DFT results

Ba4Zr2SnTeO12 (R3, #146) | r2SCAN with independent particles and HSE06's gap, at 589 nm | birefringence at 589 nm, if that lies below the direct gap: 0.045 | refractive index at 589 nm, if that lies below the direct gap: 2.24
Na2BaS4 (I4/mcm) | r2SCAN+rVV10 with independent particles and HSE06's gap, at 589 nm | birefringence at 589 nm, if that lies below the direct gap: 0.219 | refractive index at 589 nm, if that lies below the direct gap: 2.13
KPrS2 (R-3m) | r2SCAN+rVV10 with independent particles and HSE06's gap, at 589 nm (remark: 4f levels left out) | birefringence at 589 nm, if that lies below the direct gap: 0.148 | refractive index at 589 nm, if that lies below the direct gap: 2.28
YZr5O12 (P1, #1) | r2SCAN with independent particles and HSE06's gap, at 589 nm | birefringence at 589 nm, if that lies below the direct gap: 0.397 | refractive index at 589 nm, if that lies below the direct gap: 2.35
Mg2TeS (R3m) | r2SCAN+rVV10 with independent particles and HSE06's gap, at 589 nm | birefringence at 589 nm, if that lies below the direct gap: 0.011 | refractive index at 589 nm, if that lies below the direct gap: 2.27
Pb6Lu2O9 (Cccm, #66) | r2SCAN with independent particles and HSE06's gap, at 589 nm | birefringence at 589 nm, if that lies below the direct gap: 0.086 | refractive index at 589 nm, if that lies below the direct gap: 2.43
Zn3Sn4O7 (Cmc21, #36) | r2SCAN with independent particles and HSE06's gap, at 589 nm | birefringence at 589 nm, if that lies below the direct gap: 0.010 | refractive index at 589 nm, if that lies below the direct gap: 2.32
TlYSiO4 (Pnma) | r2SCAN with independent particles and HSE06's gap, at 589 nm | birefringence at 589 nm, if that lies below the direct gap: 0.022 | refractive index at 589 nm, if that lies below the direct gap: 2.10
B3N2 (I-43d) | r2SCAN with independent particles and HSE06's gap, at 589 nm | birefringence at 589 nm, if that lies below the direct gap: 0.000 | refractive index at 589 nm, if that lies below the direct gap: 2.27